Simulation summary

r²SCAN+rVV10 with HSE06 band edges predicts that OsSb2(110) deposited on Ge(110) has a valence offset (film less substrate) of -0.963 eV and a conduction offset (film less substrate) of -0.749 eV.

r²SCAN+rVV10 predicts that TaN-ended Ta2N(11−21) (ε-Fe2N structure) with a CoAl(110) overlayer has a work of separation of 3.99 J/m², a work of adhesion (at most twice the metal's surface energy) of 3.99 J/m², a contact angle of 60.6 degrees and a spacing of 2.15 Å.

r²SCAN+rVV10 gives Pa-3 SrN2O6(110) on I-42d CuGaS2(110) a work of separation of 0.352 J/m², a shortest distance across of 2.10 Å and an interface dipole of -0.971 eV.

r2SCAN gives MoAlGe (P3212, trigonal) a density of 7.26 g/cm³, an energy above competing phases of -12 meV/atom, a cohesive energy of 4.63 eV/atom and a states at Fermi level of 0.65 per eV per atom.

r²SCAN+rVV10 with HSE06 band edges gives AlN(10-10) deposited on polar orthorhombic ZrO2(100) a valence offset (film less substrate) of 1.64 eV and a conduction offset (film less substrate) of 1.78 eV.

r2SCAN gives Hf3TiN4 (R-3m, rhombohedral) a shear modulus of 175 GPa and a Young's modulus of 433 GPa.

r²SCAN+rVV10 with HSE06 band edges predicts that CaIn2P2(0001) deposited on CdAs2(100) has a valence offset (film less substrate) of 0.674 eV and a conduction offset (film less substrate) of 0.906 eV.

r²SCAN+rVV10 predicts that the TiAlN2(001) [rock salt (100)]/Ga(111) interface has a work of separation of 1.65 J/m², a shortest distance across of 2.23 Å and a contact potential of -2.60 eV.

r²SCAN+rVV10 with HSE06 band edges predicts that SiSe2(110) deposited on AgCuS(010) has a valence offset (film less substrate) of -1.01 eV and a conduction offset (film less substrate) of 0.514 eV.

r²SCAN with HSE06 band edges gives the Ni2Si/GaAs(110) interface (remark: this method failed a lab check: a barrier's change between two contacts on one III–V crystal; this method failed a lab check: a barrier's change between two nitrides or other such compounds on Si or Ge) an electron barrier of 0.571 eV and a hole barrier of 0.655 eV.

r2SCAN gives the Er/SiGe(001) interface an interface energy of -3.00 J/m².

r2SCAN gives Hf5GaSn3 (P63/mcm, hexagonal) a volume of 20.6 Å³ per atom.

r²SCAN+rVV10 gives the Mo2N(100)/W2B(211) interface a work of separation of 4.49 J/m², a shortest distance across of 2.09 Å and a contact potential of -0.865 eV.

r²SCAN+rVV10 with HSE06 band edges predicts that AlGaN2(010) [wurtzite (10-10)] deposited on Sc2O3(100) has a valence offset (film less substrate) of 1.03 eV and a conduction offset (film less substrate) of -0.264 eV.

r²SCAN+rVV10 with HSE06 band edges gives Nb(100) on a BeSe(100) substrate (remark: this method failed a lab check: a barrier's change between two metals on one substrate) an electron barrier of 1.07 eV and a hole barrier of 2.26 eV.

r2SCAN gives BiZr/Al2O3 (remark: a learned potential made the glass; this method failed a lab check: effective work function on HfO₂) an effective work function of 4.04 eV.